Calculated properties

* interstitial H in amorphous In-Ga-Sn oxide (In:Ga:Sn = 4:1:1), charge -1, with H bonded to In at 1.84 Å, In at 1.94 Å, and 2.50 Å from the nearest O: r²SCAN (remark: a learned potential made the glass; this method's wavenumbers just missed their lab check) highest harmonic wavenumber of H 1468 cm-1, Bader charge of H -0.42 e
* hydrogen interstitial (H_i) in amorphous In-Ge oxide with In:Ge = 5:1, q = -1, d(H–In) = 1.71 Å, d_min(H···O) = 2.30 Å: r²SCAN (remark: a learned potential made the glass; this method's wavenumbers just missed their lab check) highest harmonic wavenumber of H 1832 cm-1, Bader charge of H -0.32 e
* O vacancy filled by one H in amorphous In-Al-Zn oxide, In:Al:Zn atomic ratio 3:1:2, two H–Zn bonds (1.73 Å, 1.74 Å), first O neighbour of H at 2.82 Å, defect in the +1 charge state: r²SCAN (remark: a learned potential made the glass; this method's wavenumbers just missed their lab check) highest harmonic wavenumber of H 1289 cm-1, Bader charge of H -0.46 e
* hydrogen interstitial (H_i) in amorphous In-Ta oxide with In:Ta = 5:1, two H–In bonds (1.84 Å, 2.13 Å), first O neighbour of H at 2.57 Å, defect in the -1 charge state: r²SCAN (remark: a learned potential made the glass; this method's wavenumbers just missed their lab check) highest harmonic wavenumber of H 1418 cm-1, Bader charge of H -0.44 e
* hydrogen interstitial (H_i) in amorphous In-Si oxide with In:Si = 14:1, q = -1, d(H–In) = 1.75 Å, d_min(H···O) = 2.49 Å: r²SCAN (remark: a learned potential made the glass; this method's wavenumbers just missed their lab check) highest harmonic wavenumber of H 1637 cm-1, Bader charge of H -0.38 e
* H interstitial defect in a-In-Ga-Sn-Zn-O (In:Ga:Sn:Zn = 2:1:1:2 at.), charge -1, H coordinated by Zn at 1.75 Å and In at 1.76 Å, nearest-neighbour O of H at 2.31 Å: r²SCAN (remark: a learned potential made the glass; this method's wavenumbers just missed their lab check) highest harmonic wavenumber of H 1803 cm-1, Bader charge of H -0.40 e